First-principles data

amorphous SiO2 with an OH coverage of 4.1 nm⁻², etch step (*O)3SiF + HF(g) → (*O)2SiF2 + *OH (HF breaking the Si-O back bond, with a neighbouring group of the surface as the proton's relay), reactant-state bonds at one Si centre: r(Si–F) = 1.59 Å, r(Si–O) = 1.60/1.63/1.63 Å, cell area = 1.45 nm²; HSE06-D3(BJ)//r²SCAN+rVV10 (remark: r2SCAN+rVV10 missed its lab check on barriers; one patch of a glass that a learned potential made; one site of one small amorphous model; the reference surface relaxed to a lower form; the surface is metastable, as it has a lower form); intrinsic activation energy (relative to the adsorbed reactant): 1.76 eV; saddle-point energy relative to the separated reactants: 1.17 eV; activation barrier in the reverse direction: 2.55 eV
gaseous SnS2, name: tin disulfide; PBE0-D3(BJ)//ωB97X-D3(BJ) (remark: not checked against measurements); VIE: 9.53 eV; adiabatic ionization energy: 9.52 eV; vertical electron affinity: 1.06 eV; EA (adiabatic): 2.32 eV; anion VDE: 3.05 eV
β-Si3N4 in P63/m, interstitial Au, charge +1, atom: Si with 4 N at 1.71 to 1.78 Å, 2.7 Å from the defect; HSE06 ΔSCF on r²SCAN geometries (remark: such values missed their lab check; the frozen core may make Si's shifts 10 to 20% too large); EB(Si 2p) − EB(Si 2p, perfect crystal): 0.70 eV
(3 NH2 + 1 NH3) per 4 top Al atoms on AlN(0001), reaction N-H* + Mo(MeCp)(CO)2(NO) → N-Mo(CO)2(NO)* + MeCpH (Mo(MeCp)(CO)2(NO) = dicarbonyl(methylcyclopentadienyl)(nitrosyl)molybdenum), in-plane cell area 1.00 nm²; r²SCAN+rVV10 (remark: the polar slab has an unscreened field); Bader charge of the reacting Mo atom at the transition state: 1.60 e
amorphous InGaZnO_x (In/Ga/Zn molar ratio 1/1/2), In atom (neighbours O at 2.12, 2.13, 2.17, 2.27 and 2.34 Å; nearest metal Ga at 3.02 Å; 2.17 Å from the defect) with the most spin in its sphere at an O vacancy (charge +1; the missing O was bonded to 2 In and 2 Zn; nearest metals Zn at 1.8 Å, In at 2.2 Å, In at 2.5 Å, Zn at 2.6 Å and Ga at 3.3 Å); LAK on r²SCAN geometries (remark: a learned potential made the glass; this form is never the stable one in HSE06); s contribution to the local spin moment in the PAW sphere: 0.041 electrons; p-electron spin moment of the atom within its PAW sphere: 0.042 electrons; d-orbital spin population in the atom's PAW sphere: 0.011 electrons
Si(100)-(2×1), with one OH and one H on each dimer, and every OH on the same side of the row, full inhibitor layer of butanethiol (bound by BuSH + OH* → C4H9S* + H2O), 1.18 nm² cell, 3.4 molecules per nm²; r²SCAN+rVV10 (remark: this layer may not form); average length of the S–Si bonds anchoring the molecules to the surface: 2.14 Å; mean Bader charge of the largest adsorbed fragment of a molecule: -0.67 e; change in the cell's dipole moment from the uninhibited surface (positive if its positive end points outward): 0.04 e Å
V_OH defect (one H inside an O vacancy) in a-In-Ga-Zn-O with In:Ga:Zn = 1:1:4, averaged over 3 sites with Ga1Zn2 surroundings; HSE (remark: a learned potential made the glass; not checked against measurements; in r2SCAN it would probably ionise first at some sites); smallest single-jump barrier for metal-bonded H to form a hydroxyl group, charge state +1: 1.28 eV
reaction Al(EtCp)(CH3)* → Al(CH3)* + (EtCp)* on Al/Co-terminated CoAl(110); RPBE//rev-vdW-DF2; energy barrier for the surface reaction from the adsorbed initial state: 0.37 eV
Cl substituting for Si at the coincidence interface of tetragonal MoSi2(110) with β-Si3N4(0001), 1 solute per 0.53 nm², 3:1 surface unit cell match, twist angle 29.9°, Si3N4 strain 3.1% and 2.8%; r²SCAN (remark: not checked against measurements; an idealized interface, with no sites tried inside the Si3N4; the fracture surfaces are metastable); fracture-surface segregation energy of a substitutional solute relative to bulk MoSi2, solute on the MoSi2 side (negative if bound): -4.88 eV
one Ar atom on free-standing monolayer h-BN with a four-atom hole (one N and its three neighbours) whose 6 rim atoms each carry one H, at the saddle point for passage through the sheet; r²SCAN+rVV10; separation from the middle plane of the host sheet: 0.15 Å; off-center distance from the middle of the defect, parallel to the surface: 0.14 Å; net atomic charge of Ar from Bader analysis: -0.01 e; shortest distance between the guest Ar and the H atoms of the sheet: 2.16 Å; shortest distance between the guest Ar and the N atoms of the sheet: 2.77 Å; pore dilation (average lateral displacement of the closest sheet atoms away from the guest species): 0.12 Å
polar orthorhombic (Pca21) Hf0.5Zr0.5O2 with Ga on 18.8% of the cation sites and compensating vacancies on 4.69% of the O sites, zero pressure, one Hf13Zr13Ga6O61 SQS; r²SCAN+rVV10 (remark: not checked against measurements); Hill bulk modulus, BH: 178 GPa; GH: 83 GPa
gas-phase dissociation LaEtCl2 → LaEtCl + Cl; PBE0-D3(BJ)//ωB97X-D3(BJ) (remark: not checked against measurements); energy required to break the bond at T = 0 K: 5.32 eV
Y3Pd2Si3 in Cmcm, No. 63, r²SCAN geometry, a < b < c setting; HSE06 + Boltzmann transport with a constant mean free path (remark: the same calculation in r2SCAN missed its lab check; so anisotropic that a polycrystal's value can lie far from the mean); apparent Hall density at T = 295 K based on the magnitude of the average RH: 1.09 ×10²² cm⁻³; Hall mobility μH at 295 K per nanometer of mean free path: 1.71 cm²/Vs
gaseous AlH2Et, name: ethyldihydridoaluminium; ωB97M-V without VV10//ωB97X-D3(BJ); net dipole moment: 0.75 D
sinoite (disilicon dinitride oxide), point defect V_N, spin state with total moment 0 μB for defect charge +3 and 1 μB for defect charge +2; HSE (remark: the same atoms are lower as another defect; one charge is never the lowest (negative U); such values missed their lab check); energy released on relaxing charge state +3 from the equilibrium geometry of charge state +2 to its own: 2.08 eV; energy released on relaxing charge state +2 from the equilibrium geometry of charge state +3 to its own: 2.88 eV
clean Ir(111), surface Ir atom (bonded to 9 Ir, and to O of the adsorbate; 0.1 Å above the adsorbate-free surface's top heavy atom; one of 2 alike) beside the adsorbed product of the step H2O → OH* + H* (H2O dissociates at a bond to H), areal coverage of 0.98 per square nanometer; r²SCAN ΔSCF on r²SCAN+rVV10 geometries (remark: the product may have lower forms); Ir 4f7/2 core-level binding energy relative to EF (calibrated against one experimental peak): 60.60 eV; ΔBE(Ir 4f7/2) vs. the substrate peak: -0.21 eV; Ir 4f7/2 BE shift from the substrate line (initial-state part only): -0.23 eV; final-state (screening) contribution to the Ir 4f7/2 binding energy shift from the substrate line: 0.02 eV
gas-phase reaction RuBr → Ru + Br; a collision-limit estimate on CCSD(T)//PBE0-D3(BJ) (remark: not checked against measurements; spin-orbit coupling is treated only roughly; the program warned about an electronic state); maximum possible log10 k∞ at 200 °C, k∞ in s⁻¹: -17.5; maximum possible log10 k∞ at 300 °C, k∞ in s⁻¹: -11.9; maximum possible log10 k∞ at 400 °C, k∞ in s⁻¹: -7.9
fluorinated β-Ga2O3(010) with 11.6 F/nm², reaction Ga* + 3 F* + 2 Hhfac(g) → Ga vacancy + GaF(hfac)2(g) + 2 HF(g) at a top Ga atom (originally bonded to 3 F and 2 O), 1.37 nm² slab cell; rev-vdW-DF2//r²SCAN+rVV10 (remark: r2SCAN+rVV10 missed its lab check on which materials etch; the surface is metastable, as it has a lower form); overall reaction energy per atom removed: 3.20 eV
zinc-blende GeSi in F-43m, Rh on Si's site, with the pure elements as reservoirs; r²SCAN with HSE06 band edges (remark: not checked against measurements); defect formation energy at mid-gap: 0.88 eV; lowest-formation-energy charge state at midgap: 0.00 e
Sc_Ti substitutional defect at the 180° DW on (100) in tetragonal PbTiO3, strained to match SrTiO3 in a and b, defect carrying charge -1 at (0.5, 0.5, 0.5) in units of the non-polar parent's lattice vectors, sheet density of one defect per 65 Å² of wall, wall translated with a flat profile; LDA on r²SCAN+rVV10 geometries (remark: not checked against measurements; may not be converged with the cell's length); DW migration barrier, defect-free, same wall area: 0.360 eV
amorphous InGaZnO4 of low density (4.75 g/cm³), In atom (neighbours O at 2.05, 2.12, 2.14 and 2.26 Å; H at 1.85 Å; nearest metal Zn at 3.09 Å; 1.85 Å from the defect) at an O vacancy holding one H (charge -1; as H on metal; the missing O was bonded to 2 In and 1 Ga; nearest metals Ga at 1.9 Å, In at 2.0 Å, In at 2.2 Å, Zn at 3.3 Å and Zn at 3.4 Å); HSE06 on r²SCAN geometries (remark: such values missed their lab check, which had only other elements; a learned potential made the glass; the structure isn't a minimum in HSE06; metals trap two of the electrons, and in HSE06 such forms are almost never as stable as charge +1); C_Q (e²qQ/h) of ¹¹⁵In: 141 MHz; asymmetry ηQ of the quadrupole coupling tensor: 0.37
amorphous InGaZnO_x (In/Ga/Zn molar ratio 2/3/1), O atom (bonded to 1 In and 2 Ga; 3.28 Å from the defect) at an O vacancy (charge +2; the missing O was bonded to 1 In, 2 Ga and 1 Zn; nearest metals Ga at 1.9 Å, Ga at 2.2 Å, Zn at 2.3 Å, In at 2.7 Å and Ga at 3.0 Å); r²SCAN (remark: such values missed their lab check; a learned potential made the glass); C_Q(¹⁷O): 5.80 MHz; asymmetry ηQ of the quadrupole coupling tensor: 0.74
the aqueous reaction H3PO4 + SiF(OH)3 → HF + Si(OH)3(OP(O)(OH)2), undissociated molecules at 1 mol/L in pure water, no explicit solvent; DLPNO-CCSD(T)/CBS//B3LYP-D4 plus ωB97M-V/SMD solvation (remark: checked against only a few measurements; the continuum hydrates HF too weakly); G(products) − G(reactants) at 25 °C: 40.9 kJ/mol
isolated neutral N–I atom pair, lowest electronic state found, positive when I carries the partial positive charge; scalar-relativistic r²SCAN; dipole at 1.8 Å internuclear separation: 2.11 D; dipole at 2 Å internuclear separation: 1.60 D